DFT results

Formula  Space group  Case  Method  Remark  Result
NbSi4Ti  No. 12  -  HSE06  without LO-TO splitting  highest phonon wavenumber at q = 0 (without LO–TO splitting) 350 cm^-1
Ba2O5RbTa  No. 71  (010) in-plane biaxial strain of +1.6%, no out-of-plane cell relaxation  r²SCAN  -  average nearest-neighbor distance 2.299 Å; distance from barium to the closest atom in its first coordination shell 2.706 Å; longest Ba–neighbour distance in the first coordination sphere 2.771 Å
AlLaSSe  No. 6  (001)-plane biaxial strain: -1.6%  r²SCAN  -  lowest optical phonon frequency at Γ (imaginary shown as negative) 123.4 cm^-1
Pb3S4SeSn2  No. 160  -  PBEsol  without LO-TO splitting  highest phonon wavenumber at q = 0 (without LO–TO splitting) 231 cm^-1
In2Al5As4Bi3  R3m  +1.6% uniaxial strain along [1-100], other dimensions held  HISS  -  strain energy Es 2.505 meV atom⁻¹; uniaxial tensile stress (negative in compression) 1.726 GPa
Ca2HgNAs  P4/mmm  -  PBEsol  -  DOS near EF (about ±0.2 eV) 0.236 states/eV per atom; isotropic shear modulus μ (Hill approximation) 40.71 GPa; Young's modulus E in the Hill approximation 102.6 GPa; C11 134.6 GPa; C12 26.48 GPa; C13 46.22 GPa
Hg2Zn3STe4  R3m  -  PBEsol  -  volume per atom 28.6 Å³ per atom
F6LiRbZn  No. 149  under uniaxial strain of +1.5% in the [0001] direction  PBEsol  -  volume per atom 15.6 Å³ per atom